Simulation summary

4H-SiC, Al–O defect pair (Al_Si–O_i), 4H polytype, charge -1, Cs symmetry, local vibrational mode: the only one, an asymmetric C-O-Si stretch | r2SCAN | isotope shift of the harmonic wavenumber (¹⁸O in place of ¹⁶O at the defect's O) -45.3 cm-1 | isotope shift of the harmonic wavenumber (¹³C in place of ¹²C at a C 1.42 Å from the defect's O) -12.1 cm-1
oxygen vacancy near the a-HfO2/a-InGaZnO4 interface, 0.8 Å into the amorphous InGaZnO4 from interface 1, total charge +1, reaction: H in the O vacancy → the vacancy + H on a nearby anion | r²SCAN + transition-state theory with a kT/h prefactor (remark: one path at one site in one model; may include a change elsewhere in the stack; not checked against measurements) | log10 of the zero-point-corrected forward rate per second (at 125 °C) 2.9 | log10 of the zero-point-corrected forward rate per second (at 400 °C) 7.2 | log10 of the zero-point-corrected reverse rate per second (at 125 °C) 3.1 | log10 of the zero-point-corrected reverse rate per second (at 400 °C) 7.3
gas-phase dissociation Si(nPr)(OMe)⁻ → Si(OMe)⁻ + nPr | ωB97M-V//ωB97X-D3(BJ) (remark: not checked against measurements) | dissociation energy at 0 K 2.73 eV
Ge(GeH3)2F-H + HO2⁻ reaction (aqueous Ge–H oxidation, Ge cluster model), 3 additional explicit water molecules, 1 M etchant, stepwise oxidation | ωB97M-V/SMD//B3LYP-D4 (remark: this method missed its lab check; probably too high, as this functional overestimates saddles with a long O-O bond) | Gibbs energy of the second transition state relative to the separated reactants (H-O forms, Ge-H breaks, O-O breaks and H transfer, 25 °C) 108.0 kJ/mol
interstitial H at the coincidence interface of Al-terminated θ-CuAl2(001) with TiN(001), one solute atom per 0.72 nm², matched at 1:4 surface cells, rotated by 0°, TiN strained by 0.3% and 0.3% | r2SCAN (remark: not checked against measurements; an idealized interface, with no sites tried inside the TiN) | free-surface segregation energy from an interstitial site in bulk CuAl2 (negative if bound) (solute on the CuAl2 fracture surface) -0.40 eV
m-phase HfO2 with P21/c symmetry, in-plane lattice fixed to the polar phase's (101) plane at +1% biaxial strain, most stable orientation of this phase | r²SCAN+rVV10 (remark: the monoclinic phase is strongly distorted) | mean Bader charge of Hf 2.74 e | mean Bader charge of O -1.37 e
unpassivated silicon (100) in the p(2×2) tilted-dimer structure, Hf atom (bonded to 3 N and 5 C, and to Si of the surface) of intact adsorbed HfCp(NMe2)3, coverage 0.85 × 10¹⁴ cm⁻² | r²SCAN+rVV10 (remark: partly dissociated, with a bond stretched by over 18%) | shortest bond length Hf-N 2.06 Å | longest bond length Hf-N 2.50 Å | shortest bond length Hf-C 2.53 Å | longest bond length Hf-C 2.58 Å | bond length Hf-Si (to the surface) 2.98 Å | height above the adsorbate-free surface's top heavy atom 2.2 Å
initially bare Si0.5Ge0.5(100), with buckled dimers (p(2×2)), after adsorbing 3.3 F per nm², removal of one surface atom as SiF(g), surface area of 1.23 nm² per cell | HSE06//r²SCAN+rVV10 (remark: not checked against measurements; an upper bound; one random arrangement of the alloy) | removal energy (at the easiest site found, with any ligands taken from the surface) 4.60 eV
pseudomorphic Zr film on the bare TaC(100) surface, 3 ML | r²SCAN+rVV10 | work function 4.06 eV | shortest distance from the first layer to substrate C 2.30 Å | Bader charge per atom of the first layer 0.52 e | magnitude of the top layer's Hirshfeld spin moment per atom 0.52 μB | top layer's d-band centre relative to the Fermi level 1.45 eV
interstitial O in non-crystalline In-Ga oxide of metal ratio In:Ga = 2:1, peroxide-type site, coordination in charge state 0: O_a (Ga 1.88 Å, In 2.39 Å), O_b (Ga 1.90 Å, In 2.23 Å), Fermi level: CBM, reference: ½O2 | HSE06 (remark: a learned potential made the glass; not checked against measurements, and a related check on crystals missed; one site in one model) | formation energy (charge 0) 0.87 eV | formation energy (charge -2) -0.63 eV
gaseous FSO3H, name: fluorosulfonic acid | B2GP-PLYP-D3(BJ)//ωB97X-D3(BJ) (remark: not checked against measurements) | adiabatic electron affinity (the anion is in loosely held pieces) 2.29 eV | anion vertical detachment energy (the anion is in loosely held pieces) 4.29 eV
interstitial hydrogen in amorphous indium gallium zinc oxide (In:Ga:Zn = 2:1:1), 171-atom model no. 3 | HSE06 (relaxed in HSE06) (remark: a learned potential made the glass; not checked against measurements; the RPA puts such levels lower in energy) | transition level below conduction band (+1/-1, between each charge's most stable site, counting only the hydride at -1) -1.02 eV | transition level below conduction band (+1/-1, between each charge's most stable site) -0.82 eV